{"compound": "amorphous In-Ga-Zn oxide (In:Ga:Zn = 2:1:2)", "system": "O atom (bonded to 1 In and 2 Ga; 2.66 Å from the defect) at interstitial H (charge -1; as H on metal; nearest metals Ga at 1.6 Å, Ga at 1.9 Å, Zn at 3.1 Å, In at 3.1 Å and Ga at 3.4 Å)", "method": "r2SCAN", "remark": "not checked against measurements; a learned potential made the glass; usually not the lowest form at this charge; includes a lasting rearrangement of the glass; without the cell's charged background, about 0.2 eV higher per unit of positive charge; with the core hole its sign may differ", "initial-state O 1s binding-energy shift (relative to its element's mean in the defect-free film) [eV]": 0.12, "initial-state O 1s binding-energy shift (relative to the same atom without the defect) [eV]": -0.12}
{"compound": "amorphous In-Ga-Zn-O (In:Ga:Zn = 1:3:6)", "system": "O atom (bonded to 1 Ga and 3 Zn; to 1 Ga and 2 Zn without the defect; 2.59 Å from the defect) at an O vacancy (charge 0; the missing O was bonded to 1 Ga and 3 Zn; nearest metals Ga at 1.4 Å, Zn at 1.7 Å, Zn at 1.8 Å, Zn at 2.5 Å and Zn at 3.5 Å)", "method": "r2SCAN", "remark": "not checked against measurements; a learned potential made the glass; with the core hole its sign may differ", "initial-state O 1s binding-energy shift (relative to its element's mean in the defect-free film) [eV]": 0.02, "initial-state O 1s binding-energy shift (relative to the same atom without the defect) [eV]": 0.36}
{"compound": "amorphous In-Ga-Zn oxide (In:Ga:Zn = 3:2:1)", "system": "O atom (bonded to 2 In and 1 Ga; 3.84 Å from the defect) at an O vacancy (charge +2; the missing O was bonded to 2 In and 1 Ga; nearest metals Ga at 2.3 Å, In at 2.5 Å, In at 2.6 Å, Zn at 2.9 Å and In at 3.1 Å)", "method": "r2SCAN", "remark": "not checked against measurements; a learned potential made the glass; without the cell's charged background, about 0.2 eV higher per unit of positive charge; with the core hole its sign may differ", "initial-state O 1s binding-energy shift (relative to its element's mean in the defect-free film) [eV]": 0.07, "initial-state O 1s binding-energy shift (relative to the same atom without the defect) [eV]": -0.01}
{"compound": "am-Ga2O3", "system": "O atom (bonded to 2 Ga; to 3 Ga without the defect; 1.61 Å from the defect) at interstitial H (charge -1; as a hydroxyl; nearest metals Ga at 2.4 Å, Ga at 2.5 Å, Ga at 2.7 Å, Ga at 3.3 Å and Ga at 3.3 Å)", "method": "r2SCAN", "remark": "not checked against measurements; a learned potential made the glass; metals trap two of the electrons; includes a lasting rearrangement of the glass; without the cell's charged background, about 0.2 eV higher per unit of positive charge; with the core hole its sign may differ", "initial-state O 1s binding-energy shift (relative to its element's mean in the defect-free film) [eV]": -1.07, "initial-state O 1s binding-energy shift (relative to the same atom without the defect) [eV]": -1.08}
{"compound": "amorphous In-Ga oxide (In:Ga = 3:1)", "system": "O atom (bonded to 2 In and 1 Ga; 3.54 Å from the defect) at interstitial H (charge -1; as a hydroxyl; nearest metals Ga at 2.7 Å, Ga at 2.7 Å, In at 2.8 Å, In at 2.8 Å and Ga at 3.2 Å)", "method": "r2SCAN", "remark": "not checked against measurements; a learned potential made the glass; metals trap two of the electrons, and in HSE06 such forms are almost never as stable as charge +1; includes a lasting rearrangement of the glass; without the cell's charged background, about 0.2 eV higher per unit of positive charge; with the core hole its sign may differ", "initial-state O 1s binding-energy shift (relative to its element's mean in the defect-free film) [eV]": -0.45, "initial-state O 1s binding-energy shift (relative to the same atom without the defect) [eV]": 0.10}
{"compound": "amorphous In-Zn oxide (In:Zn = 1:2)", "system": "O atom (neighbours In at 2.19 Å (which has 6 O), In at 2.19 Å (6 O), In at 2.26 Å (6 O), In at 2.39 Å (6 O); 2.49 Å from the defect) at interstitial H (charge -1; as H on metal; nearest metals Zn at 1.6 Å, In at 1.9 Å, Zn at 2.1 Å, Zn at 2.6 Å and Zn at 3.2 Å)", "method": "r2SCAN", "remark": "not checked against measurements; a learned potential made the glass; usually not the lowest form at this charge; without the cell's charged background, about 0.2 eV higher per unit of positive charge; with the core hole its sign may differ", "initial-state O 1s binding-energy shift (relative to its element's mean in the defect-free film) [eV]": -0.67, "initial-state O 1s binding-energy shift (relative to the same atom without the defect) [eV]": -0.51}
{"compound": "amorphous ternary oxide containing indium and zinc in a mole ratio of 5 to 1", "system": "O atom (neighbours Zn at 2.01 Å (which has 3 O), In at 2.05 Å (6 O), Zn at 2.09 Å (4 O), In at 2.18 Å (6 O); 2.76 Å from the defect) at an O vacancy (charge 0; the missing O was bonded to 1 In and 2 Zn; nearest metals Zn at 1.6 Å, Zn at 1.6 Å, In at 1.8 Å, In at 3.1 Å and In at 3.6 Å)", "method": "r2SCAN", "remark": "not checked against measurements; a learned potential made the glass; with the core hole its sign may differ", "initial-state O 1s binding-energy shift (relative to its element's mean in the defect-free film) [eV]": -0.06, "initial-state O 1s binding-energy shift (relative to the same atom without the defect) [eV]": 0.21}
{"compound": "amorphous In-Ga oxide (In:Ga = 1:2)", "system": "O atom (bonded to 1 In and 3 Ga; 2.38 Å from the defect) at an O vacancy holding two H (charge 0; as two H on metals; the missing O was bonded to 1 In and 2 Ga; nearest metals Ga at 2.0 Å, Ga at 2.2 Å, In at 2.3 Å, Ga at 2.8 Å and Ga at 3.5 Å)", "method": "r2SCAN", "remark": "not checked against measurements; a learned potential made the glass; with the core hole its sign may differ", "initial-state O 1s binding-energy shift (relative to its element's mean in the defect-free film) [eV]": 0.09, "initial-state O 1s binding-energy shift (relative to the same atom without the defect) [eV]": 0.03}
{"compound": "amorphous InGaZnO4 with a low mass density of 5.24 g cm⁻³", "system": "O atom (bonded to 3 In; to 4 In without the defect; 3.00 Å from the defect) at an O vacancy with one H 3.9 Å away (charge -1; as H on metal; the missing O was bonded to 2 In and 1 Ga; the metals nearest to the vacant site are In at 1.6 Å, In at 2.0 Å, In at 2.9 Å, In at 3.5 Å and Ga at 3.5 Å)", "method": "r2SCAN", "remark": "not checked against measurements; a learned potential made the glass; metals trap two of the electrons, and in HSE06 such forms are almost never as stable as charge +1; without the cell's charged background, about 0.2 eV higher per unit of positive charge; with the core hole its sign may differ", "initial-state O 1s binding-energy shift (relative to its element's mean in the defect-free film) [eV]": -0.35, "initial-state O 1s binding-energy shift (relative to the same atom without the defect) [eV]": -0.35}
{"compound": "amorphous In-Zn oxide (In:Zn = 1:5)", "system": "O atom (bonded to 1 In and 2 Zn; to 1 In and 3 Zn without the defect; 3.17 Å from the defect) at interstitial H (charge -1; as H on metal; nearest metals Zn at 1.7 Å, Zn at 1.7 Å, Zn at 1.9 Å, Zn at 3.1 Å and Zn at 3.2 Å)", "method": "r2SCAN", "remark": "not checked against measurements; a learned potential made the glass; usually not the lowest form at this charge; without the cell's charged background, about 0.2 eV higher per unit of positive charge; with the core hole its sign may differ", "initial-state O 1s binding-energy shift (relative to its element's mean in the defect-free film) [eV]": 0.15, "initial-state O 1s binding-energy shift (relative to the same atom without the defect) [eV]": 0.01}
{"compound": "amorphous ternary oxide containing indium and gallium in a mole ratio of 1 to 1", "system": "O atom (bonded to 1 In and 2 Ga; 2.54 Å from the defect) at an O vacancy with one H 3.3 Å away (charge -1; as H on metal; the missing O was bonded to 1 In and 2 Ga; the metals nearest to the vacant site are In at 1.5 Å, Ga at 1.7 Å, Ga at 2.7 Å, Ga at 3.5 Å and In at 3.7 Å)", "method": "r2SCAN", "remark": "not checked against measurements; a learned potential made the glass; metals trap two of the electrons, and in HSE06 such forms are almost never as stable as charge +1; without the cell's charged background, about 0.2 eV higher per unit of positive charge; with the core hole its sign may differ", "initial-state O 1s binding-energy shift (relative to its element's mean in the defect-free film) [eV]": 0.03, "initial-state O 1s binding-energy shift (relative to the same atom without the defect) [eV]": 0.05}
{"compound": "amorphous ternary oxide containing gallium and zinc in a mole ratio of 5 to 1", "system": "O atom (bonded to 2 Ga and 1 Zn; 3.29 Å from the defect) at an O vacancy with one H 2.4 Å away (charge -1; as H on metal; the missing O was bonded to 2 Ga and 1 Zn; the metals nearest to the vacant site are Ga at 1.5 Å, Zn at 1.7 Å, Ga at 2.1 Å, Ga at 2.6 Å and Ga at 2.9 Å)", "method": "r2SCAN", "remark": "not checked against measurements; a learned potential made the glass; metals trap two of the electrons; without the cell's charged background, about 0.2 eV higher per unit of positive charge; with the core hole its sign may differ", "initial-state O 1s binding-energy shift (relative to its element's mean in the defect-free film) [eV]": -0.18, "initial-state O 1s binding-energy shift (relative to the same atom without the defect) [eV]": -0.02}